DFT results

Compound	Symmetry	Method	Remark	Result
HfCo4Au	F-43m	r2SCAN	-	site moments (Hf) -0.34 μB; site moments (Co) 1.82 μB
Y2Pd3ZnAl4	P-4m2	r2SCAN	-	bulk modulus 108 GPa
GdPdSi	Pmmn	r2SCAN	-	largest spin moment within a sphere 7.11 μB; best other order less best altermagnet -4.8 meV per magnetic atom
Pd5Cu3	Cmmm	r2SCAN	-	reflectance (450 nm) 60 %; reflectance (550 nm) 65 %; reflectance (633 nm) 68 %; reflectance (650 nm) 68 %
Y2MgMnC	P4/mmm	r2SCAN	-	permittivity at 633 nm (ε1) 2.6; permittivity at 633 nm (ε2) 11
Er2Cu(SO4)2(TeO3)2	P-1	r2SCAN+U	-	mean spins with what they induce (Cu) 1 μB
SrBi2InO6	R3	r2SCAN	-	mean Bader charge (Sr) 1.62 e; mean Bader charge (Bi) 2.02 e; mean Bader charge (In) 1.93 e; mean Bader charge (O) -1.27 e
Na3LiBe2F8	P21/c	r2SCAN	-	volume 10.9 Å³ per atom
PtSO4	C2/c	r2SCAN shifted to the HSE06 gap	-	refractive index at 589 nm (at 44° from a) 1.83; refractive index at 589 nm (along b) 1.91; refractive index at 589 nm (at 26° from c) 1.95
Y2GeSi2	Immm	r2SCAN	-	formation energy -0.74 eV per atom
C13H20Cl2N2Ru	Cc	HSE06	-	theoretical least direct gap 4.00 eV; theoretical band gap with spin-orbit coupling 3.99 eV
LaMnNi2	R-3m	r2SCAN	-	states at the Fermi level 0.56 per eV per atom
Y2RhPt	Amm2	r2SCAN	-	mean interband ε2 from 800 to 2500 nm 25
Sc4Co	I4/m	r2SCAN	-	elastic constant (C16) 19.9 GPa
K2PbZn2S4	C2/m	r2SCAN+rVV10	-	field gradient Vzz (Zn) -4.34 ×10²¹ V/m²; field gradient's asymmetry (Zn) 0.46; quadrupole coupling size (Zn) 12.8 MHz; highest NQR line (Zn) 3.70 MHz
WCoB	Pnma	r2SCAN	-	field gradient Vzz (B) -0.30 ×10²¹ V/m²; field gradient's asymmetry (B) 0.39; quadrupole coupling size (B) 0.298 MHz; highest NQR line (B) 0.153 MHz
YIrGa2	Cmcm	r2SCAN	-	field gradient Vzz (Y) -8.13 ×10²¹ V/m²; field gradient's asymmetry (Y) 0.74; field gradient Vzz (Ga) 6.21 ×10²¹ V/m²; field gradient's asymmetry (Ga) 0.09; quadrupole coupling size (Ga) 25.7 MHz; highest NQR line (Ga) 12.9 MHz
Ba3SmIr2O9	P63/mmc	r2SCAN	-	electrons per atom (filled shells, Ba 5p) 5.9; band centre from the Fermi level (filled shells, Ba 5p) -12.28 eV; electrons per atom (filled shells, Sm 5d) 1.4; band centre from the Fermi level (filled shells, Sm 5d) -3.72 eV; electrons per atom (filled shells, Ir 5d) 6.5; band centre from the Fermi level (filled shells, Ir 5d) -4.24 eV
Ag4Zn2Al	Cmmm	r2SCAN	metallic, and in good metals electrons carry most of the heat	bulk over shear modulus 3.14; longitudinal sound speed 4.05 km/s; transverse sound speed 1.91 km/s; mean sound speed 2.15 km/s; Debye temperature 249 K; minimum lattice thermal conductivity 0.66 W/(m K)
GdGaO3	Pnma	r2SCAN	-	electrons per atom (filled shells, Ga 4p) 0.7; band centre from the valence band top (filled shells, Ga 4p) -3.30 eV; electrons per atom (filled shells, O 2p) 4.9; band centre from the valence band top (filled shells, O 2p) -1.71 eV
MgCrB14	Imma	r2SCAN	-	plasma frequency 1.94 eV; rms Fermi velocity 3.19 ×10⁵ m/s; resistivity times mean free path 45.4 ×10⁻¹⁶ Ω m²; lowest plasma frequency 1.78 eV; highest plasma frequency 2.08 eV; resistivity times mean free path along best axis 41.0 ×10⁻¹⁶ Ω m²
WFeRuZn	F-43m	r2SCAN	With all its spins parallel, the crystal lies 92 meV per spin above this order in r2SCAN, which is far less than in the model. So its spins don't follow the model, and none of these values can be relied on	Curie Weiss temperature -1290 K
V2Pd3Au2	P-1	r2SCAN	-	mean Bader basin volume (V) 11.4 Å³; mean Bader basin volume (Pd) 16.4 Å³; mean Bader basin volume (Au) 17.9 Å³
La3Ru2B2N3	I4/mmm	r2SCAN	-	electrons per atom (filled shells, B 2p) 2.0; band centre from the Fermi level (filled shells, B 2p) -4.20 eV; electrons per atom (filled shells, N 2p) 3.9; band centre from the Fermi level (filled shells, N 2p) -3.12 eV